Calculated properties

AlP (F-43m) with Mg on 6.25% of the Al sites (1.5×10²¹ cm⁻³) (periodic array of neutral dopants, at the undoped r2SCAN lattice, no spin-orbit coupling) was studied in DFT-r2SCAN (remark: the same calculation in HSE06 missed its lab check), where its calculated hole-induced band gap change in the pristine host (jellium model, equal carrier density) equals 0.053 eV, its optical effective mass for the same hole doping modelled by a uniform neutralising background instead of dopants equals 0.672 m₀ and its unscreened Drude plasma frequency of the pure host with equivalent jellium-compensated hole doping equals 1.77 eV.

Within RPBE ΔSCF on r²SCAN+rVV10 geometries, a C atom (bonded to 3 H and F) of intact adsorbed CH3F on clean TiN(100) slab (adsorbed at a surface density of 0.86 × 10¹⁴ per cm²) (remark: not checked against measurements; the hole is probably overscreened in this small cell) is found to have a ΔBE(C 1s) vs. C bonded to 3 H and F in CH3F(g) (adsorbate-free surface work function added) of -2.92 eV.

Within DFT-PBEsol, 4-atom tin cluster on the (111) surface of rhodium (prior to any reaction with the substrate) (remark: the same calculation in r2SCAN+rVV10 missed its lab check) is found to have an E(heaped or upright) − E(flat-lying) of 1.88 eV.

Zn_Al near the a-Al2O3/a-InGaZnO4 interface (4.9 Å from interface 2 in a-Al2O3, coordinated by 5 O) was studied in DFT-HSE06 (remark: one site in one model; this method missed its lab check), where its Fermi contact coupling of 17O at the atom carrying the most spin, charge state 0 equals -51.8 MHz.

Within harmonic transition-state theory on RPBE//rev-vdW-DF2, COH(ads) → OH(ads) + C(ads) on mixed-terminated (Si/Ti) Ti5Si3(0001) (remark: the program warned about an electronic state; an adsorbed atom has sunk below the surface) is found to have a log10 kb (s⁻¹ per site, unit coverages) at 300 °C of -27.5.

The reaction O-H* + O-Cu(dmap)* → (O)2Cu* + Hdmap (later ligand exchange; following O-H* + Cu(dmap)2 → O-Cu(dmap)* + Hdmap; the grafted Cu is bonded to one O of the surface; dmap = 1-dimethylamino-2-propoxo) on amorphous SiO2 surface bearing 4.1 OH groups per nm² (1.45 nm² slab cell) was studied in HSE06-D3(BJ)//r²SCAN+rVV10 (remark: r2SCAN+rVV10 missed its lab check on barriers; may be largely strain; one patch of a glass that a learned potential made), where its energy barrier measured from the start of the path equals 0.20 eV, its barrier for the back reaction of the adsorbed products equals 0.41 eV and its overall energy barrier including desorption (largest rise from any state to a later one) equals 2.88 eV.

Within RPBE, a lone In adatom at a step of Ir(100) whose edge runs along a close-packed row (remark: the same calculation in r2SCAN+rVV10 missed its lab check on metal adatoms) is found to have an E_ads(step foot) relative to the gas-phase atom (negative = exothermic) of -3.750 eV.

Within harmonic transition-state theory on optB88-vdW//rev-vdW-DF2, NH3* → NH2* + H* on Mo(321) precovered with 7.2 Cl/nm² (simulation cell of 1.11 nm² in the surface plane) (remark: the same calculation in rev-vdW-DF2 missed its lab check on clean surfaces' barriers; any barrier to entering the layer is left out) is found to have a base-10 logarithm of the reaction probability per incident gas molecule at 300 °C, if not blocked by the layer of -1.7.

Within r²SCAN+rVV10, a Si atom (in C3H9Si; bonded to 3 C, and to O of the surface) of reacted SiHMe3 (split into C3H9Si (on O) and H (on La)) on bare hexagonal La2O3(0001) (coverage 0.83 per nm²) (remark: other products may be lower) is found to have an interatomic distance between bonded Si and C atoms of 1.87 Å, an adsorbate–surface Si–O bond length of 1.65 Å and a height above the topmost non-hydrogen atom of the adsorbate-free surface of 2.2 Å.

the gas-phase dissociative ionization e⁻ + Cu(nacnac)(CNMe) → Cu(CNMe)⁺ + nacnac + 2 e⁻ (CNMe: methyl isocyanide, nacnac: N,N'-dimethyl-2,4-pentanediiminato) was studied in r²SCAN-D4//ωB97X-D3(BJ) (remark: not checked against measurements), where its thermodynamic threshold energy at 0 K equals 10.22 eV.

Within DFT-HSE06, an O vacancy near the interface of Hf0.5Zr0.5O2/SiO2 on Si(001) (4.6 Å into the amorphous Hf0.5Zr0.5O2 from interface 2, the first interface of SiO2 with Hf0.5Zr0.5O2, at a site bonded to 2 Hf + 1 Zr) (remark: one site in one model; one charge is only metastable; the glass itself may hold the carrier; a nearby site is lower; a lower state of another sort isn't counted; not converged with the cell's size; a lower structure may be missing; this method missed its lab check) is found to have a (+2/0) charge transition level above the Si VBM of 1.31 eV, a distance of the (+2/0) trap level below EC of Si of -0.19 eV, an ε(+2/0) − E_VBM, a-SiO2 of 4.79 eV, a CTL (+2/0) depth below the a-SiO2 CBM of 2.69 eV, an ε(+2/0) − E_VBM, a-Hf0.5Zr0.5O2 of 4.48 eV and a CTL (+2/0) depth below the a-Hf0.5Zr0.5O2 CBM of 0.82 eV.

Si_Ru at the Σ7 (321)[-111] STGB in CsCl-type RuAl (1.0 at/nm² of solute) was studied in RPBE (remark: not checked against measurements), where its energy of segregation from the same kind of site in bulk RuAl to the most stable site (negative if bound) equals -0.98 eV.

Within DFT-r2SCAN, an O vacancy with added F near the interface of SiO2 on the polar faces of 4H-SiC (model 3) (0.8 Å into a-SiO2 from interface 1, SiO2/4H-SiC(0001) (Si face)) (remark: one site in one model; the carrier is trapped on other atoms nearby; the passivant doesn't stay bonded at the defect; not checked against measurements) is found to have an Eb(F) at constant q = -1 (vs. free F atom, Eb > 0 means bound) of 5.73 eV.

Within DFT-PBEsol, a freestanding 1.7-nm-thick (10-10)-oriented thin film of cobalt (Co) (space group #194) (slab of 16 atomic layers cleaved to leave Co 0.71 Å above the underlying plane on each face) (remark: not checked against measurements) is found to have a per-atom excess energy E_exc vs. bulk (0 K) of 0.204 eV per atom and an excess energy per unit nominal surface area at 0 K of 2.69 J m-2.

One impact of a neutral 5 eV O atom on NH2- and NH-terminated a-Si3N4 (rearranged structure) (incident along the normal, aimed at a point 0.1 Å from the highest Si atom, on a line that passes 0.60 Å from H 0.7 Å above the top and 0.66 Å from N at the top, slab at 0 K, at the moment of the greatest force on the projectile) was studied in r²SCAN+rVV10 on r²SCAN geometries (remark: not checked against measurements; one trajectory, not a mean; a learned potential made the glass), where its E_pot relative to the resting slab plus the isolated projectile equals 1.98 eV.

Within DFT-r2SCAN, an O atom (bonded to 1 In and 2 Ga; 3.37 Å from the defect) at interstitial H (charge -1; as a hydroxyl; nearest metals Ga at 2.5 Å, In at 2.6 Å, Ga at 2.8 Å, In at 2.9 Å and Ga at 2.9 Å) in a-In-Ga-O (cation ratio In:Ga = 1:2) (remark: such values missed their lab check; a learned potential made the glass; metals trap two of the electrons, and in HSE06 such forms are almost never as stable as charge +1; includes a lasting rearrangement of the glass) is found to have a ¹⁷O quadrupole coupling constant (C_Q) of 5.73 MHz and a quadrupolar asymmetry of 0.43.